r2SCAN+rVV10 gives the (430) surface of dimorphite (As4S3) (Pnma) a surface energy γ of 0.16 J/m^2.
r2SCAN meta-GGA predicts that a (021)-oriented surface of YMg10Ag2 (Fmmm, orthorhombic) has a surface energy γ of 0.93 J/m^2.
r2SCAN+rVV10 gives a (111)-oriented surface of CsCl-type SrTe (Pm-3m, cubic) a surface energy γ of 0.50 J/m^2.
r2SCAN meta-GGA predicts that a (112)-oriented surface of NbRh (P4/mmm, tetragonal) has a surface energy γ of 2.49 J/m^2.
r2SCAN meta-GGA gives the (100) surface of CuAl5S8 (F-43m) a surface energy γ of 0.44 J/m^2.
r2SCAN meta-GGA predicts that a (11-20)-oriented surface of Hf3Te4 (P63/m, hexagonal) has a surface energy γ of 0.60 J/m^2.
r2SCAN meta-GGA gives a (121)-oriented surface of Y16Al15RhO48 (P-1, triclinic) a surface energy γ of 1.67 J/m^2.
r2SCAN meta-GGA predicts that a (-111)-oriented surface of Cu2ZnSnSe3S (P1, triclinic) (remark: may be polar) has a surface energy γ of 0.46 J/m^2.
RPBE predicts that a (21-30)-oriented surface of CeCo3Cu2 (P6/mmm, hexagonal) has a surface energy γ of 1.39 J/m^2.
r2SCAN meta-GGA predicts that a (100)-oriented surface of Sc6GeS3 (P21/m, monoclinic) has a surface energy γ of 1.05 J/m^2.
r2SCAN meta-GGA gives the (041) surface of Li2Ag5Cd (Pbam) a surface energy γ of 0.80 J/m^2.
r2SCAN meta-GGA gives the (20-1) surface of ZnSnO2 (C2/m) a surface energy γ of 0.12 J/m^2.
r2SCAN meta-GGA predicts that the (131) surface of Nb4SiC2 (Cmcm) has a surface energy γ of 2.27 J/m^2.
r2SCAN meta-GGA predicts that a (110)-oriented surface of Hf3Zr6N (Cmc21, orthorhombic) has a surface energy γ of 1.87 J/m^2.
r2SCAN meta-GGA predicts that a (211)-oriented surface of TiW2Re (F-43m, cubic) has a surface energy γ of 3.56 J/m^2.
r2SCAN meta-GGA gives a (100)-oriented surface of BiO2 (C2/c, monoclinic) a surface energy γ of 0.67 J/m^2.